calcium- and silicon-codoped wurtzite AlN, with 16.7% and 16.7% of cation sites occupied, respectively, (0001) film, -2% epitaxial strain, one Al32Ca8Si8N48 SQS supercell | r2SCAN+rVV10 | effective CN of Al 3.8 | mean Al bond length 1.877 Å | effective CN of Ca 4.0 | mean Ca bond length 2.235 Å | effective CN of Si 3.8 | mean Si bond length 1.760 Å